According to PBEsol, a 2-atom Ir cluster on TiN(111), with a full layer of NH in the places of the next N (lowest form found, unreacted with the surface) (remark: the same calculation in r2SCAN+rVV10 missed its lab check; rests on an intact structure that is metastable against reacting with the surface; an idealized termination) has a binding energy per atom relative to isolated adatoms (positive = bound) of -0.02 eV, an adatom detachment energy (one atom, final state an isolated adatom) of -0.03 eV, an energy per atom relative to the bulk metal of 3.96 eV and a binding energy per atom relative to free atoms (positive = bound) of 4.42 eV.
At the rev-vdW-DF2 level, a 6-atom Cu cluster on monolayer WS2 (lowest form found, unreacted with the surface) (remark: the same calculation in r2SCAN+rVV10 missed its lab check) shows a binding energy per atom relative to isolated adatoms (positive = bound) of 1.16 eV, an adatom detachment energy (one atom, final state an isolated adatom) of 1.87 eV, an energy per atom relative to the bulk metal of 1.32 eV, a binding energy per atom relative to free atoms (positive = bound) of 2.28 eV, an energy cost of dividing into two surface-bound clusters with 4 and 2 atoms of 2.22 eV and an energy cost of dividing into two surface-bound clusters with 3 and 3 atoms of 2.68 eV.
According to r2SCAN+rVV10, a 2-atom Ru cluster on bare Ge(100), with buckled dimers (p(2×2)) (lowest form found, including any reaction with the surface) (remark: this method missed its lab check; an atom lies within the surface; includes the cost of raising sunken adatoms to the surface; it reacts with the surface, and a lower structure may well be missing) has a binding energy per atom relative to isolated adatoms (positive = bound) of 0.80 eV.
According to PBEsol, an adsorbed Mo4 cluster on the basal plane of monolayer 1T-SnS$_{2}$ (most favorable adsorption geometry found, cluster unreacted with the surface) (remark: the same calculation in r2SCAN+rVV10 missed its lab check; rests on an intact structure that is metastable against reacting with the surface; a cluster reacted with the surface in this method; the flat form isn't level) has a binding energy per atom relative to isolated adatoms (positive = bound) of 0.36 eV, an adatom detachment energy (one atom, final state an isolated adatom) of 2.03 eV, an energy per atom relative to the bulk metal of 1.75 eV and a binding energy per atom relative to free atoms (positive = bound) of 5.37 eV.
At the r2SCAN+rVV10 level, 6-atom cobalt cluster on the (110) surface of tantalum (most favorable adsorption geometry found, cluster unreacted with the surface) (remark: this method missed its lab check; its magnetic state differs between methods) shows a binding energy per atom relative to isolated adatoms (positive = bound) of 0.08 eV, an adatom detachment energy (one atom, final state an isolated adatom) of 0.21 eV, a binding energy per atom relative to free atoms (positive = bound) of 4.74 eV, an energy cost of dividing into two surface-bound clusters with 4 and 2 atoms of 0.37 eV and an energy cost of dividing into two surface-bound clusters with 3 and 3 atoms of 0.41 eV.
At the r2SCAN+rVV10 level, a 4-atom Mo cluster on monolayer 1T-HfS2 (lowest form found, unreacted with the surface) (remark: this method missed its lab check; rests on an intact structure that is metastable against reacting with the surface) shows a binding energy per atom relative to isolated adatoms (positive = bound) of 0.42 eV, an adatom detachment energy (one atom, final state an isolated adatom) of 1.44 eV, an energy per atom relative to the bulk metal of 2.49 eV, a binding energy per atom relative to free atoms (positive = bound) of 3.50 eV and an energy cost of dividing into two surface-bound clusters with 2 and 2 atoms of 2.87 eV.
According to r2SCAN+rVV10, a cluster of 4 Ni atoms on a MoSe$_{2}$ monolayer (most favorable adsorption geometry found, cluster unreacted with the surface) (remark: this method missed its lab check; rests on an intact structure that is metastable against reacting with the surface) has a binding energy per atom relative to isolated adatoms (positive = bound) of 0.09 eV, an adatom detachment energy (one atom, final state an isolated adatom) of 0.24 eV, an energy per atom relative to the bulk metal of 1.92 eV, a binding energy per atom relative to free atoms (positive = bound) of 2.93 eV and an energy cost of dividing into two surface-bound clusters with 2 and 2 atoms of 0.60 eV.
According to rev-vdW-DF2, a 6-atom Cu cluster on α-cristobalite SiO2(101) with 2.4 OSiMe3 and 2.4 OH per nm² (lowest form found, unreacted with the surface) (remark: the same calculation in r2SCAN+rVV10 missed its lab check; an atom lies within the surface; may include a change of the surface itself; includes the cost of raising sunken adatoms to the surface) has a binding energy per atom relative to isolated adatoms (positive = bound) of 1.62 eV and an adatom detachment energy (one atom, final state an isolated adatom) of 2.45 eV.
At the r2SCAN+rVV10 level, 2-atom Ti cluster on the Ti(0001) surface (most favorable adsorption geometry found, cluster unreacted with the surface) (remark: this method missed its lab check; the slab's magnetism may be an artefact) shows a binding energy per atom relative to isolated adatoms (positive = bound) of 0.01 eV, an adatom detachment energy (one atom, final state an isolated adatom) of 0.01 eV, an energy per atom relative to the bulk metal of 0.67 eV and a binding energy per atom relative to free atoms (positive = bound) of 4.20 eV.
According to HSE06+D3(BJ)//r2SCAN+rVV10, Au_2 cluster on the clean GaAs(110) surface (most favorable adsorption geometry found, cluster unreacted with the surface) (remark: the same calculation in r2SCAN+rVV10 missed its lab check) has a binding energy per atom relative to isolated adatoms (positive = bound) of 0.50 eV, an adatom detachment energy (one atom, final state an isolated adatom) of 1.00 eV and a binding energy per atom relative to free atoms (positive = bound) of 2.76 eV.
According to PBEsol, a 3-atom Ni cluster on bare monoclinic HfO2(-111) (lowest form found, unreacted with the surface) (remark: the same calculation in r2SCAN+rVV10 missed its lab check; rests on an intact structure that is metastable against reacting with the surface; a cluster changed between flat and heaped in this method; the heaped form may be barely stable, or a saddle) has a binding energy per atom relative to isolated adatoms (positive = bound) of 1.12 eV and an adatom detachment energy (one atom, final state an isolated adatom) of 1.61 eV.
At the RPBE level, a 4-atom Pt cluster on bare θ-TaN(0001), ending in Ta (lowest form found, unreacted with the surface) (remark: the same calculation in r2SCAN+rVV10 missed its lab check) shows a binding energy per atom relative to isolated adatoms (positive = bound) of -0.11 eV, an adatom detachment energy (one atom, final state an isolated adatom) of -0.12 eV, an energy per atom relative to the bulk metal of -1.55 eV, a binding energy per atom relative to free atoms (positive = bound) of 6.38 eV and an energy cost of dividing into two surface-bound clusters with 2 and 2 atoms of 0.02 eV.
At the HSE06+D3(BJ)//r2SCAN+rVV10 level, Ir_2 on F-terminated Si(100)-(2×1), one F per dimer atom (lowest-energy configuration found, surface reaction allowed) (remark: the same calculation in r2SCAN+rVV10 missed its lab check; an atom lies within the surface; it reacts with the surface, and a lower structure may well be missing) shows a binding energy per atom relative to isolated adatoms (positive = bound) of 0.28 eV and a binding energy per atom relative to free atoms (positive = bound) of 5.93 eV.
At the r2SCAN+rVV10 level, 2-atom aluminum cluster on the (0001) surface of ruthenium (most favorable adsorption geometry found, cluster unreacted with the surface) (remark: this method missed its lab check; the program warned about an electronic state) shows a binding energy per atom relative to isolated adatoms (positive = bound) of -0.01 eV, an adatom detachment energy (one atom, final state an isolated adatom) of -0.03 eV, an energy per atom relative to the bulk metal of -0.75 eV and a binding energy per atom relative to free atoms (positive = bound) of 4.49 eV.
At the r2SCAN+rVV10 level, 3-atom tungsten cluster on the (100) surface of copper (most favorable adsorption geometry found, cluster unreacted with the surface) (remark: this method missed its lab check) shows a binding energy per atom relative to isolated adatoms (positive = bound) of 2.00 eV, an adatom detachment energy (one atom, final state an isolated adatom) of 2.97 eV, an energy per atom relative to the bulk metal of 2.82 eV and a binding energy per atom relative to free atoms (positive = bound) of 5.53 eV.
According to RPBE, a 4-atom W cluster on bare CoSi$_{2}$(111), ending in a Si-Co-Si trilayer (most favorable adsorption geometry found, cluster unreacted with the surface) (remark: the same calculation in r2SCAN+rVV10 missed its lab check; rests on an intact structure that is metastable against reacting with the surface) has a binding energy per atom relative to isolated adatoms (positive = bound) of -0.50 eV, an adatom detachment energy (one atom, final state an isolated adatom) of 0.19 eV, an energy per atom relative to the bulk metal of 1.29 eV and a binding energy per atom relative to free atoms (positive = bound) of 6.37 eV.